According to r²SCAN, Si3Sn (P-4m2, No. 115) (-1.6% biaxial strain in the (001) plane) has an energy difference ΔE with respect to the unstrained lattice of 5.506 meV/atom and a mean in-plane stress (negative in compression) of -2.405 GPa.